* NbVRh4Sn2 in Cmmm: LDA (remark: not the ground state; doubtful: it includes the strain energy of another functional's geometry) energy of mixing from VRh2Sn and NbRh2Sn in the I4/mmm structure 6.509 meV/atom